MgBi₂ in C2/m; r2SCAN+rVV10; interband part of Im ε(ω) at a photon energy of 0.5 eV: 57; interband part of Im ε(ω) at a photon energy of 0.75 eV: 47; interband part of Im ε(ω) at a photon energy of 1 eV: 37; interband part of Im ε(ω) at a photon energy of 1.25 eV: 29; interband part of Im ε(ω) at a photon energy of 1.5 eV: 19; interband part of Im ε(ω) at a photon energy of 2 eV: 15
Ca₃Pt₈Ga in R3m; r2SCAN meta-GGA; interband part of Im ε(ω) at a photon energy of 3 eV: 14; interband part of Im ε(ω) at a photon energy of 5 eV: 6.6
MgMnGe in P4/nmm; r2SCAN meta-GGA; interband part of Im ε(ω) at a photon energy of 3 eV: 16; interband part of Im ε(ω) at a photon energy of 5 eV: 12
Sr3Cu4Zn4 in C2/m; r2SCAN meta-GGA; interband part of Im ε(ω) at a photon energy of 3 eV: 4.8; interband part of Im ε(ω) at a photon energy of 5 eV: 2.6